Simulation summary

According to PBEsol, trigonal Ti6Ga2C in P-3m1, no. 164 has a bulk modulus of 132 GPa.

At the r2SCAN level, trigonal Bi3ZrGe6O18 in P3, no. 143 shows a bulk modulus of 57 GPa.